Relaxed structures from a DFT study of Te on Cd's site in CdTe (F-43m)

They can include metastable forms, forms that only their symmetry keeps from distorting, and reference structures, such as a clean host or a free molecule. Many lattices were held, and may come from another functional. Learned potentials proposed many of the starting structures, and made any amorphous part.

A supercell with the defect (107 Cd and 109 Te atoms), relaxed in r2SCAN:
216
Lattice="0 0 19.6721 0 19.6724 0 -19.6724 0 0" pbc="T T T"
Cd -6.552 -0.001 0.001
Cd -13.112 6.564 0.003
Cd -6.572 6.572 0.004
Cd 0.001 6.551 0.002
Cd -16.392 9.833 -0.002
Cd -9.827 9.826 0.005
Cd -19.664 13.105 0.009
Cd -13.069 13.069 0.016
Cd -6.565 13.11 0.001
Cd -16.286 16.288 0.031
Cd -9.833 16.391 -0.002
Cd -13.103 19.664 0.008
Te -19.075 19.086 0.584
Te -11.471 1.641 1.639
Te -4.917 1.682 1.597
Te -14.752 4.922 1.642
Te -8.203 4.922 1.639
Te -1.68 4.915 1.598
Te -18.036 8.197 1.637
Te -11.473 8.197 1.643
Te -4.921 8.202 1.639
Te -14.749 11.463 1.645
Te -8.197 11.472 1.643
Te -1.641 11.472 1.638
Te -18.024 14.739 1.65
Te -11.462 14.746 1.645
Te -4.921 14.752 1.638
Te -8.198 18.035 1.637
Te -14.735 18.022 1.651
Te -17.845 1.779 1.827
Te -1.776 17.857 1.817
Cd -9.833 0.002 3.282
Cd -3.347 0.081 3.295
Cd -13.107 3.28 3.278
Cd -6.556 3.281 3.266
Cd -0.078 3.346 3.297
Cd -16.398 6.563 3.276
Cd -9.835 6.559 3.282
Cd -3.28 6.554 3.266
Cd -13.112 9.829 3.287
Cd -6.558 9.835 3.281
Cd -0.003 9.833 3.281
Cd -16.386 13.098 3.289
Cd -9.827 13.111 3.288
Cd -3.28 13.109 3.276
Cd -13.095 16.383 3.29
Cd -6.561 16.398 3.274
Cd -19.649 16.296 3.375
Cd -16.288 19.642 3.382
Te -8.192 1.642 4.915
Te -1.638 1.639 4.929
Te -18.032 4.922 4.922
Te -11.473 4.92 4.919
Te -4.919 4.919 4.913
Te -14.752 8.188 4.921
Te -8.197 8.197 4.919
Te -1.641 8.191 4.915
Te -18.029 11.462 4.925
Te -11.474 11.474 4.921
Te -4.919 11.473 4.918
Te -14.751 14.75 4.922
Te -8.187 14.752 4.92
Te -18.024 18.023 4.932
Te -11.462 18.028 4.926
Te -4.922 18.034 4.921
Te -14.686 1.653 4.987
Te -1.652 14.689 4.984
Cd -6.565 -0.001 6.563
Cd -16.395 3.28 6.566
Cd -9.833 3.279 6.553
Cd -3.288 3.288 6.562
Cd -13.112 6.553 6.562
Cd -6.557 6.557 6.554
Cd 0.002 6.565 6.562
Cd -16.385 9.828 6.562
Cd -9.835 9.835 6.559
Cd -3.279 9.832 6.552
Cd -19.657 13.071 6.602
Cd -13.111 13.111 6.561
Cd -6.552 13.112 6.561
Cd -16.386 16.384 6.573
Cd -9.827 16.385 6.562
Cd -3.28 16.396 6.563
Cd -19.664 19.664 6.567
Cd -13.069 19.657 6.603
Te -18.035 1.641 8.201
Te -11.454 1.649 8.22
Te -4.921 1.639 8.196
Te -14.754 4.919 8.201
Te -8.2 4.922 8.192
Te -1.64 4.921 8.196
Te -18.03 8.197 8.201
Te -11.476 8.197 8.196
Te -4.923 8.2 8.191
Te -14.752 11.473 8.199
Te -8.197 11.477 8.196
Te -1.649 11.454 8.218
Te -18.028 14.748 8.21
Te -11.474 14.752 8.199
Te -4.919 14.755 8.199
Te -14.749 18.028 8.209
Te -8.197 18.029 8.201
Te -1.641 18.034 8.2
Cd -16.392 0.002 9.839
Cd -3.28 0.008 9.841
Cd -13.121 3.278 9.842
Cd -6.565 3.282 9.829
Cd -0.009 3.28 9.841
Cd -16.392 6.558 9.839
Cd -9.839 6.558 9.834
Cd -3.283 6.564 9.828
Cd -19.669 9.827 9.845
Cd -13.114 9.834 9.838
Cd -6.559 9.838 9.834
Cd -16.386 13.111 9.844
Cd -9.835 13.113 9.837
Cd -3.279 13.121 9.84
Cd -13.112 16.385 9.843
Cd -6.557 16.391 9.838
Cd -0.003 16.391 9.839
Cd -9.827 19.668 9.846
Te -14.759 1.641 11.482
Te -8.201 1.646 11.472
Te -1.643 1.643 11.481
Te -18.034 4.921 11.471
Te -11.481 4.922 11.473
Te -4.931 4.931 11.458
Te -14.754 8.196 11.476
Te -8.203 8.203 11.47
Te -1.647 8.201 11.471
Te -18.029 11.472 11.475
Te -11.476 11.476 11.475
Te -4.922 11.481 11.472
Te -14.752 14.751 11.483
Te -8.197 14.753 11.475
Te -1.641 14.758 11.482
Te -18.036 18.035 11.475
Te -11.473 18.029 11.475
Te -4.921 18.034 11.471
Cd 0.001 -0.002 13.122
Cd -16.409 3.279 13.119
Cd -9.845 3.282 13.109
Cd -3.297 3.296 13.101
Cd -19.67 6.571 13.101
Cd -13.12 6.556 13.116
Cd -6.565 6.564 13.108
Cd -16.392 9.834 13.114
Cd -9.839 9.838 13.114
Cd -3.283 9.844 13.108
Cd -19.67 13.11 13.107
Cd -13.112 13.111 13.12
Cd -6.557 13.118 13.115
Cd -16.398 16.397 13.108
Cd -9.835 16.391 13.113
Cd -3.28 16.407 13.118
Cd -13.112 19.669 13.108
Cd -6.571 19.669 13.101
Te -4.956 1.662 14.717
Te -8.215 4.931 14.742
Te -1.663 4.956 14.717
Te -4.931 8.214 14.741
Te -8.2 11.481 14.75
Te -18.031 14.749 14.749
Te -14.751 18.031 14.75
Te -11.478 1.639 14.752
Te -18.077 1.68 14.759
Te -14.76 4.918 14.754
Te -18.034 8.202 14.751
Te -11.481 8.199 14.75
Te -14.754 11.471 14.752
Te -1.639 11.477 14.752
Te -11.472 14.753 14.752
Te -4.919 14.759 14.753
Te -8.203 18.034 14.75
Te -1.68 18.075 14.758
Cd -16.375 0.077 16.326
Cd -0.077 16.375 16.326
Cd -9.832 0.008 16.392
Cd -3.264 0.149 16.409
Cd -13.112 3.286 16.386
Cd -6.571 3.296 16.376
Cd -0.153 3.263 16.409
Cd -16.408 6.554 16.393
Cd -9.845 6.563 16.391
Cd -3.297 6.571 16.376
Cd -13.121 9.83 16.394
Cd -6.565 9.844 16.39
Cd -0.009 9.831 16.392
Cd -16.395 13.106 16.392
Cd -9.832 13.119 16.393
Cd -3.288 13.111 16.385
Cd -13.106 16.394 16.392
Cd -6.556 16.406 16.392
Te -17.842 17.842 17.892
Te -14.745 1.637 18.035
Te -8.193 1.643 18.029
Te -18.077 4.914 17.992
Te -11.478 4.92 18.034
Te -4.957 4.957 18.01
Te -14.759 8.19 18.032
Te -8.202 8.201 18.026
Te -1.643 8.192 18.029
Te -18.035 11.471 18.032
Te -11.454 11.452 18.023
Te -4.921 11.476 18.033
Te -14.685 14.685 18.019
Te -1.638 14.744 18.034
Te -8.192 14.757 18.031
Te -11.471 18.034 18.031
Te -4.917 18.076 17.991
Te -1.601 1.598 18.075
Cd -3.265 3.265 19.523
Cd -16.376 3.346 19.594
Cd -3.346 16.378 19.593
Cd -9.832 3.28 19.664
Cd -3.28 9.832 19.664
